With non-spin-polarized r²SCAN+rVV10//rev-vdW-DF2, we obtain for the surface reaction CHCHCHCCHO* + O* ⟶ CCHCHCCHO* + OH* on the Ir(111) slab (remark: the same calculation in rev-vdW-DF2 missed its lab check; these minima needn't be the lowest) a forward reaction barrier relative to the local minimum directly before the TS of 1.272 eV and a transition-state energy relative to the local minimum just after it on the reaction path of 1.033 eV.
With r²SCAN, we obtain for the Σ17 (410)[001] symmetric tilt grain boundary in rock-salt MgO (remark: from thin grains and few k-points, so it can be tenths of an eV off) a calculated forbidden gap of 4.14 eV.
With r²SCAN+rVV10, we obtain for the reaction Hf(NMe2)4 → Hf(NMe2)3* + NMe2* (Hf(NMe2)4 = tetrakis(dimethylamido)hafnium) at a full inhibitor layer of aniline (bound by aniline → C6H6N* + ½ H2; 4.3 per nm²), less one molecule per cell, on bare NiAl(110) (0.92 nm² cell) (remark: not checked against measurements; a structure isn't fully relaxed; a surface atom is drawn up, over an unknown barrier; crowded by its periodic images; from a constrained structure, not a true saddle) a ΔE‡ (from the adsorbed state) of 2.70 eV.
With r²SCAN+rVV10, we obtain for the reaction [C6H5N]H* + Ru(EtCp)2 → [C6H5N]Ru(EtCp)* + EtCpH (Ru(EtCp)2 = bis(ethylcyclopentadienyl)ruthenium) at a full inhibitor layer of aniline (bound by aniline + OH* → C6H6N* + H2O; 3.9 per nm²), less one molecule per cell, on amorphous Ta<sub>2</sub>O<sub>5</sub> with 4.7 OH/nm² (in-plane cell area 1.27 nm²) (remark: one patch of a glass that a learned potential made; the slab has a lower form) a reacting H-C distance at the transition state of 1.39 Å, a reacting Ru-N distance at the transition state of 2.21 Å, a reacting N-H distance at the transition state of 1.29 Å, a reacting ruthenium–carbon distance at the transition state, shortest of 5 of 2.16 Å and a largest of 5 reacting Ru–C interatomic distances at the saddle point of 3.06 Å.
Calculations on the band of the wag of NH2 bonded to Si (mixed with the Si-N stretch of NH2 bonded to Si; 4 modes per cell) at the reacting site before the step N-H* + MoO2Cl2 → N-MoO2Cl* + HCl on Si(100)-(2×1) surface made up of H–Si–Si–NH<sub>2</sub> dimers with all NH<sub>2</sub> groups on one side of the row (1.2 nm² per periodic cell) with PBEsol yield an intensity-weighted mean harmonic frequency of 521 cm^-1.
Calculations on a cadmium dopant on a silicon site (CdSi) in 4H-silicon carbide (Si_h site, net magnetic moment 2 μB when the charge is 0 and 1 μB when it is -1) with DD-r²SCAN yield an offset ΔQ of the potential energy curve minima for charge states 0 and -1 of 0.88 amu^½ Å and a largest atom displacement on changing charge state, 0/-1 of 0.05 Å.
With HSE06, we obtain for an O vacancy near the interface of amorphous SiO2 on amorphous InGaZnO4 (model 2) (3.0 Å into the amorphous SiO2 from interface 2, at a site bonded to 2 Si, Fermi level at the VBM of amorphous InGaZnO4, against O2 molecules) (remark: one site in one model; not checked against measurements) a formation energy for a defect charge of +2 of -0.32 eV and a formation energy for a defect charge of +1 of 3.34 eV.
Calculations on the reaction MoCl<sub>5</sub>(g) + 13/4 SiH<sub>3</sub>N(CH<sub>3</sub>)<sub>2</sub>(g) → MoSi<sub>2</sub>(s) + 5/4 SiCl<sub>4</sub>(g) + 13/4 CH<sub>3</sub>NCH<sub>2</sub>(g) + 13/2 H<sub>2</sub>(g) with r²SCAN+rVV10//rev-vdW-DF2 (remark: this method missed its lab check, putting depositions too far uphill) yield a ΔE<sub>elec</sub> of reaction of 0.10 eV, a reaction free energy at 200 °C with each gas at 1 bar of -4.32 eV, a reaction free energy at 300 °C with each gas at 1 bar of -5.08 eV and a reaction free energy at 400 °C with each gas at 1 bar of -5.85 eV.